Simulation summary

Task: estimate the r2SCAN result for the Ir-Cd-Al-Ga compound Ir6Cd3Al2Ga (Cmmm).
Answer: average distance from Ga to its 8 nearest neighbors 2.577 Å